Compound; Space group; System; Functional; Remark; Result
Na2ZnPtO4; No. 10; -; HSE06; -; "phonon thermal conductivity in the direction of highest conductivity at room temperature from HSE06 Boltzmann transport calculations 15.16 W/m-K; HSE06 isotope effect P = κ_pure/κ_nat − 1 on the lattice thermal conductivity at room temperature 1.1 %"
Y2Zr3Si4; No. 14; -; r²SCAN; -; "mass density 5.15 g/cm³; energy above the convex hull of competing phases -27 meV per atom; cohesive energy 5.83 eV atom⁻¹; density of states at the Fermi energy 0.61 per eV per atom"
BaZnGaF7; No. 14; -; r2SCAN0; -; static k value 8.7
WRu3; P63/mmc; -; Eliashberg theory (on r2SCAN's linear response, with PBEsol's spin-orbit correction); -; "intrinsic coherence length ξ_0 (r²SCAN, SOC-corrected where applicable) 26 nm; electron–phonon coupling constant times mean square phonon energy (r2SCAN, including any spin–orbit correction) 341 meV²; electron-phonon-coupling-weighted log-average phonon energy 17.7 meV"
manganic fluoride (MnF3); No. 15; -; r2SCAN+U; -; "r2SCAN+U BTE phonon MFP at 50% thermal conductivity accumulation at room temperature 9.3 nm; relative weight of four-phonon processes in the scattering of heat-conducting phonons at room temperature (r2SCAN+U Boltzmann transport) 10.8 %"
Y2AlTe; No. 63; -; HSE06; -; cell volume per atom 27.1 Å³ per atom
GdHfB4; P6/mmm; -; r²SCAN; -; "absorption length at 30.4 nm (TDDFT) 13.8 nm; absorption length at 58.4 nm (TDDFT) 11.0 nm; TDDFT reflectance at 30.4 nm 1.73 %; TDDFT reflectance at 58.4 nm 12.8 %"
Zn4TlP3; No. 166; -; r2SCAN+rVV10; -; "modulus of elasticity in shear 32 GPa; Young modulus 82 GPa"
Sc2Co3Si5; No. 72; -; r2SCAN, for the best-conducting or the mean polarisation; above a zero of ε1 at 1.48 eV that is too damped to count; E_pl of the lowest plasmon mode (best-conducting or average polarization) 18.97 eV
Cu2Al2SeS3; No. 5; (11-1) surface; r²SCAN; -; surface formation energy 0.58 J/m2
La3Cu3Sb4; I-43d; -; HSE06; -; computed smallest direct gap 0.56 eV
MgZn2Se3; No. 44; -; G0W0@r2SCAN (with r2SCAN's spin-orbit coupling added); -; "computed direct bandgap E_g,dir (G0W0 with SOC) 3.13 eV; computed minimum direct gap minus fundamental gap from G0W0 with spin-orbit coupling 0.00 eV"
Y2SnTe; No. 166; (10-17) surface; r²SCAN; -; vacuum work function 4.06 eV
SrIrAs; No. 198; -; r2SCAN+rVV10; -; "mass density 8.52 g/cm³; energy above the convex hull of competing phases -3 meV per atom; cohesive energy 5.08 eV atom⁻¹; density of states at the Fermi energy 0.21 per eV per atom"
HgSn2As2; C2/m; -; r2SCAN+rVV10; -; net magnetization 0.00 μB per atom
K2Ni12As7; No. 174; -; r²SCAN; -; "mass density 7.35 g/cm³; cohesive energy 3.96 eV atom⁻¹; density of states at the Fermi energy 0.61 per eV per atom"
Ba3FeTa2O9; No. 164; -; r2SCAN+U; -; net magnetization 0.00 μB per atom
Ni3Fe2(SeO3)6·2H2O; No. 2; -; r2SCAN+U; -; "modulus of elasticity in shear 29 GPa; Young modulus 72 GPa"
Bi2FeGaO6; No. 146; (0001) surface; r2SCAN+U; may be polar; surface formation energy 1.01 J/m2
In2Te2Se; No. 9; -; HSE06; -; computed E_g 1.73 eV
Li4Sr2MgSi2N6; No. 12; -; r²SCAN; -; formation enthalpy -1.03 eV atom⁻¹
TlSe-type thallium indium telluride; -; -; Boltzmann equation in r2SCAN; -; average frequency-normalised phonon linewidth at room temperature (Boltzmann transport, r2SCAN) 13.79 %
Au2SnTe2S; No. 36; -; HSE06; -; "computed smallest direct gap 0.18 eV; computed band gap in the presence of spin-orbit coupling 0.06 eV"
Y5GeSi2; No. 140; -; r²SCAN; -; formation enthalpy -0.77 eV atom⁻¹